First-principles data

| compound | case | functional | remark | highest Hirshfeld spin population of any monatomic H ligand on the central Sn atom | Hirshfeld spin population on the phenyl ligand |
|---|---|---|---|---|---|
| gaseous SnH3Ph⁻ | doublet, anion of: trihydrido(phenyl)tin | ωB97X-D3(BJ) | the ion is at best metastable | 0.20 | 0.06 |